(101) surface of α-cristobalite SiO2 with a single-silanol density of 4.9 nm⁻², F atom (in a molecule with no bond to the surface; bonded to C; one of 6 alike) of intact adsorbed hexafluoroacetylacetone (enol), coverage = 0.61/nm2 by HSE06 ΔSCF on r2SCAN+rVV10 geometries (remark: not checked against measurements) → F 1s CLS w.r.t. the C-bound F site of gas-phase H(hfac) (heavy-neighbour distance 1.35 Å) 0.08 eV